Simulation summary

hydroxylated (101) surface of α-cristobalite SiO$_{2}$, 4.9 OH nm⁻², all single silanols, reaction O-Cu(hfac)* + N2H4 → O-Cu(NHNH2)* + Hhfac (co-reactant's ligand exchange; following O-H* + Cu(hfac)2 → O-Cu(hfac)* + Hhfac; the grafted Cu is bonded to one O of the surface), A = 1.63 nm² per surface cell; rev-vdW-DF2//r2SCAN+rVV10 (remark: r2SCAN+rVV10 missed its lab check on barriers); activation barrier (from the adsorbed state): 1.28 eV; transition-state energy (relative to the separated reactants): -0.17 eV; reverse barrier (from the adsorbed products): 0.09 eV; overall barrier (largest rise from any state to a later one, desorption included): 1.38 eV
rutile SnO$_{2}$ [P4$_{2}$/mnm], palladium in an interstitial position, in the energetically most favorable arrangement on its migration route; r2SCAN (remark: not checked against measurements); relaxation volume (charge +2, Fermi level at the valence band top): 13.1 Å³; relaxation volume (charge +2, Fermi level at the conduction band bottom): 30.2 Å³
reactant complex (RC) of Ir(Me-amd)(CO)$_{2}$ + H$_{2}$O → IrH(Me-amd)(OH)(CO)$_{2}$, a gas-phase oxidative addition, singlet; Me-amd: N,N'-dimethylacetamidinate; PBE0-D3(BJ)//ωB97X-D3(BJ) (remark: not checked against measurements); enthalpy at 298 K relative to the separated reactants: -23.4 kJ/mol
bare Si(111), with adatoms and rest atoms (2×2), Cl atom (bonded to Si of the surface) of reacted SiMe3Cl (split into C3H9Si (on Si) and Cl (on Si)), coverage 0.65 per nm²; HSE06 ΔSCF on r2SCAN+rVV10 geometries (remark: not checked against measurements; the real surface's full reconstruction is left out; other products may be lower); core-level Cl 2p3/2 binding-energy shift (relative to Cl bonded to Si in gaseous SiMe3Cl): -1.58 eV
the reactant complex of the gas-phase ligand exchange WH2(O)F2 + SiH4 → WH3(O)F + SiH3F, singlet; r2SCAN-D4//ωB97X-D3(BJ) (remark: not checked against measurements); enthalpy at 298 K relative to the separated reactants: -8.0 kJ/mol
HfZrO4 [Pc], Mn on Hf's site, polar orthorhombic phase, Hf and Zr in alternate (001) planes, charge -1, spin 2, about C1 symmetry, nucleus: Zr with 7 O at 2.04 to 2.25 Å, 3.37 Å from the atom with the most spin; r2SCAN on HSE06 geometries (remark: not checked against measurements); quadrupole coupling eQVzz/h of ⁹¹Zr: -22.4 MHz
aqueous half-reaction [GeF(OH)3(H2O)] + 2 H⁺ + 2 e⁻ ⇌ [GeF(OH)(H2O)2] + H2O; ωB97M-V/C-PCM//B3LYP-D4 with no outer waters (remark: the same calculation in ωB97M-V/SMD missed its lab check); standard reduction potential vs SHE: -0.21 V
CHCO* → CH* + CO* on Rh(100); r2SCAN+rVV10//rev-vdW-DF2 (remark: not checked against measurements); reaction energy (each species adsorbed separately): -1.34 eV
monoclinic Ga$_{2}$O$_{3}$, pair made of a beryllium-on-gallium substitution and an iron-on-gallium substitution, charge -1, spin 5/2, on the Ga site with 4 O at a mean 1.84 Å and the Ga site with 6 O at a mean 2.00 Å, about C1 symmetry, nucleus: O with 1 Be at 1.69 Å, 1 Fe at 1.91 Å and 1 Ga at 1.93 Å, 1.91 Å from the atom with the most spin; DD-PBE0 on HSE06 geometries; isotropic ¹⁷O hyperfine coupling a: -12.7 MHz; axial ¹⁷O hyperfine coupling b (A∥ = a + 2b): -2.55 MHz; quadrupole coupling eQVzz/h of ¹⁷O: 3.46 MHz; net spin on the atom (in its Voronoi cell): 0.194 electrons
p(2×2)-O/Ir(111) (0.25 ML, fcc hollow), C atom (bonded to H, 2 C and Ru; one of 7 alike) of intact adsorbed Ru(EtCp)2, surface coverage 0.98 nm⁻²; r2SCAN ΔSCF on r2SCAN+rVV10 geometries (remark: not checked against measurements; partly dissociated, with a bond stretched by over 18%); initial-state part of the C 1s shift (relative to C bonded to H, 2 C and Ru in gaseous Ru(EtCp)2, a mean over 7 such atoms, after adding the adsorbate-free surface's work function): 2.25 eV
In-Ga-O in the amorphous phase (In:Ga at. ratio 1:2), Ga atom (bonded to 4 O at 1.79 to 1.89 Å), pristine structure from quench run 3; LAK on r2SCAN geometries (remark: such values missed their lab check; a learned potential made the glass); quadrupole coupling C_Q of ⁷¹Ga: -16.6 MHz
zinc blende GaP, pair made of a magnesium-on-gallium substitution and a zinc-on-gallium substitution, charge -1, spin 1/2, about Cs symmetry, nucleus: P with 3 Ga at 2.34 to 2.36 Å and 1 Zn at 2.40 Å, 3.68 Å from the atom with the most spin; DD-PBE0 on HSE06 geometries (remark: probably depends on the cell's size); net spin on the atom (in its Voronoi cell): 0.121 electrons
HfN [Fm$\bar{3}$m], V dissolved, chemical-potential range limited by precipitation of the pure elements or by vacancies forming spontaneously, without other compounds as competing phases; optB86b-vdW on r2SCAN geometries (remark: the same calculation in r2SCAN missed its lab check); equilibrium activation energy of diffusion by Hf vacancies, from its most stable site (Hf-rich): 5.31 eV; equilibrium activation energy of diffusion by Hf vacancies, from its most stable site (N-rich): 3.65 eV
In-Ga-O in the amorphous phase (In:Ga at. ratio 3:1), O atom (of those within 4 Å) whose 1s level changes most at interstitial H (charge -1); HSE06 ΔSCF on r2SCAN geometries (remark: not checked against measurements; a learned potential made the glass; some sites may ionize in a larger cell; some sites aren't minima in HSE06; some sites include a lasting rearrangement of the glass; most sites probably have a lower form); scatter (1σ) of the core-level O 1s binding-energy shift (over 34 sites): 0.40 eV
monoclinic HfO$_{2}$ [P2$_{1}$/c], pair made of a scandium-on-hafnium substitution and an yttrium-on-hafnium substitution, charge -1, spin 1/2, about C1 symmetry, nucleus: Hf with 7 O at 2.02 to 2.21 Å, 2.17 Å from the atom with the most spin; HSE06 (remark: this charge is never the stable one); net spin on the atom (in its Voronoi cell): -0.014 electrons; net s spin on the atom (in its PAW sphere): -0.001 electrons; net p spin on the atom (in its PAW sphere): -0.001 electrons; net d spin on the atom (in its PAW sphere): -0.014 electrons
adsorbed SiH$_{3}$SiHSiH$_{3}$ on Si-terminated NbSi$_{2}$(10$\bar{1}$2) carrying 9.1 pre-adsorbed Cl per nm², in-plane cell area 1.53 nm²; rev-vdW-DF2 (remark: the surface itself rearranges; the layer rearranges into a higher form than its reference, and a lower one may exist; the layer has a lower arrangement that the search missed; the search may have missed a lower arrangement of the layer; may include a further rebuilding of the surface); shortest bond from adsorbate Si to surface Si: 2.39 Å; longest Si-H bond length within the adsorbate: 1.50 Å; longest Si-Si bond length within the adsorbate: 2.36 Å
2H-AlN, pair made of an oxygen-on-nitrogen substitution and an yttrium-on-aluminum substitution, charge 0, spin 1/2, about C1 symmetry, nucleus: Al with 4 N at 1.86 to 1.90 Å, 3.09 Å from the atom with the most spin; r2SCAN on HSE06 geometries (remark: this charge is never the stable one; the sign means little, as η is near 1); quadrupole coupling eQVzz/h of ²⁷Al: 2.15 MHz
F-terminated Si$_{0.5}$Ge$_{0.5}$(100)-(2×1) surface with one F per dimer atom, etch step H(g) → H (on its neighbour Si), with the surface's Ge-Si parted (the first reaction of H• near the Ge-Si back bond of (*Si)2GeF2; once the site has reacted with 1 F2), near the site: one Si atom starts bonded to Si at 2.35, Ge at 2.39, Ge at 2.39, Ge at 2.40 Å, 1.22 nm² cell; RPBE//r2SCAN+rVV10 (remark: not checked against measurements; its electronic state is in doubt; one random arrangement of the alloy); reaction energy (from the separated reactants to the product): -0.95 eV
Ti at the Σ = 9 (221)[1$\bar{1}$0] symmetric tilt grain boundary in bcc W, substitutional (W replaced), solute loading 1.11 atoms per nm²; r2SCAN + Landauer transport (remark: this method missed its lab check on pure metals' clean boundaries; may not be converged); specific resistance added to the clean boundary's: 0.030 fΩ m²; specific resistance: 1.87 fΩ m²; mean electron reflection probability: 60.9 %; Landauer conductance per area: 0.3253 ×10¹⁵ S/m²
chlorine diffusion along the CSL heterointerface of Rh(111) and O-terminated low-quartz SiO$_{2}$(0001), periodic interface cell with 13:4 surface cells, 13.9° between the lattices, SiO$_{2}$ strain -1.5% × -1.5%; PBEsol (remark: the same calculation in r2SCAN missed its lab check; an idealized interface; may depend on the cell's width); energy of the pair of substitutional Cl and a vacancy on Rh sites above the most stable state of Cl there: 0.00 eV
third transition state of H$_{3}$PO$_{4}$ attack on the silicon nitride model cluster Si(NH$_{2}$)$_{3}$-NH$_{2}$ in aqueous solution (Si–N cleavage pathway), 4 further explicit waters, etchant at 1 mol/L, associative path; at this point: H transfer; B3LYP-D4/C-PCM; Si-N distance (bond to the leaving group): 1.798 Å; magnitude of the imaginary frequency: 954 cm-1
water-phase oxidation of Si-H in the SiGe model cluster SiH(GeH$_{3}$)$_{2}$-H by H$_{2}$O$_{2}$ with NH$_{3}$, +3 explicit H2O, [preassociated etchant] = 1 M, stepwise oxidation; r2SCAN-D4/SMD//B3LYP-D4 (remark: this method missed its lab check); Gibbs energy barrier at 25 °C (largest rise from the reactants or any minimum reached first): 66.6 kJ/mol; log10 of the Eyring rate per bond in s⁻¹ (25 °C, 1 mol/L of preassociated etchant): 1.1
Ga-Zn-O in the amorphous phase (Ga:Zn at. ratio 1:1), Zn atom (bonded to 4 O; 2.69 Å from the defect) at interstitial H (charge -1; as H on metal; nearest metals Zn at 1.7 Å, Zn at 1.8 Å, Zn at 2.3 Å, Zn at 2.4 Å and Zn at 2.7 Å); r2SCAN (remark: such values missed their lab check; a learned potential made the glass; usually not the lowest form at this charge; includes a lasting rearrangement of the glass); quadrupole coupling C_Q of ⁶⁷Zn: 13.7 MHz; field-gradient asymmetry η: 0.78
AlH(CH$_{3}$) adsorbed on Al-terminated θ-CuAl$_{2}$(001) precovered with 2.2 dmap per nm², 1.83 nm² cell, dmap: 1-dimethylamino-2-propoxide; rev-vdW-DF2 (remark: this method missed its lab check on clean surfaces; the surface itself rearranges); formation energy (against Al(s) and CH4(g)): -0.03 eV
In-Ga-O in the amorphous phase (In:Ga at. ratio 1:5), O atom (bonded to 1 In and 2 Ga; to 2 In and 2 Ga without the defect; 2.70 Å from the defect) at interstitial H (charge -1; as H on metal; nearest metals In at 1.8 Å, In at 2.0 Å, Ga at 2.8 Å, Ga at 2.8 Å and In at 3.2 Å); HSE06 on r2SCAN geometries (remark: such values missed their lab check; a learned potential made the glass; usually not the lowest form at this charge; includes a lasting rearrangement of the glass); quadrupole coupling C_Q of ¹⁷O: 3.74 MHz
bare Ru(0001), band of the symmetric Ru-Si stretch of SiH bonded to three Ru (one mode per cell) at the reacting site after the step SiH3* → SiH2* + H* (earlier: SiH4 dissociates at its bond to H), 1.0 nm² cell; PBEsol (remark: other bonds also changed, which the equation doesn't show; the product may have lower forms); mean length of the stretching bonds: 2.352 Å
wurtzite ZnO with Co on 8.33% of the cation sites, stress-free, one quasi-random Zn44Co4O48 cell, lowest unconstrained path found for polarization reversal in 48 formula units; HSE06 on r2SCAN+rVV10 geometries (remark: a structure has almost no gap, so the k-mesh may be too coarse); computed band gap (at the transition state): 1.99 eV
SiI$_{3}$OC(CH$_{3}$)(CHC(CH$_{3}$)(O))(a) → SiI$_{2}$OC(CH$_{3}$)(CHC(CH$_{3}$)(O))(a) + I(a) on CoSi$_{2}$ (110) with Co/Si termination; r2SCAN+rVV10//rev-vdW-DF2 (remark: not checked against measurements; a lower, chelated state may have been missed); reaction energy (each species adsorbed separately): -1.60 eV
GaN(10$\bar{1}$0) surface without adsorbates, one impact of a neutral 15 eV Ar atom, normal impact, line of incidence missing the top N by 1.79 Å and the Ga 0.3 Å below the top by 1.80 Å, substrate at 0 K, z measured downward from the highest host atom, z < 0 above; r2SCAN molecular dynamics (remark: one trajectory, not a mean); gain in potential energy (at 1.3 fs): -0.04 eV; gain in potential energy (at 8.9 fs): -0.02 eV; gain in potential energy (at 16.5 fs): 0.40 eV; gain in potential energy (at 24.2 fs): 2.28 eV; gain in potential energy (at 34.2 fs): 8.06 eV; gain in potential energy (at 38.1 fs): 10.07 eV
ZrSi2 [Cmcm], Cr migration by the vacancy mechanism, on Zr's site, paired with a vacancy of Zr, axes c < a < b; optB86b-vdW on r2SCAN geometries (remark: not checked against measurements; an upper bound; activation energies built on it missed their lab check); migration barrier (along [100]): 4.05 eV; upper bound on the migration barrier (within the (010) plane): 4.23 eV; upper bound on the migration barrier (in all three dimensions): 5.47 eV; top of the highest hop in which the guest moves (above the lowest guest-vacancy pair): 3.02 eV
Sr/Ta co-doped tetragonal HfO$_{2}$ (P42/nmc) with 6.25% Sr and 12.5% Ta on the cation sites, fully relaxed, single Hf$_{26}$Ta$_{4}$Sr$_{2}$O$_{64}$ SQS; r2SCAN+rVV10 (remark: the tetragonal cell is distorted, and is tetragonal only on average); mean Born effective charge of Ta: 6.23 e; mean Born effective charge of Hf: 5.28 e; mean Born effective charge of Sr: 2.59 e; mean Born effective charge of O: -2.61 e
hexagonal La$_{2}$O$_{3}$ [P$\bar{3}$m1], pair made of an aluminum-on-lanthanum substitution and a nitrogen-on-oxygen substitution, charge 0, spin 1/2, on the O site with 6 La at a mean 2.73 Å, about Cs symmetry, nucleus: O with 1 Al at 1.80 Å and 3 La at 2.55 to 2.66 Å, 3.2 Å from the atom with the most spin, mean of 2 alike; r2SCAN on HSE06 geometries (remark: this charge is never the stable one; in a test radical the isotropic part was over 25% off the all-electron value); isotropic ¹⁷O hyperfine coupling a: -5.55 MHz; axial ¹⁷O hyperfine coupling b (A∥ = a + 2b): -3.52 MHz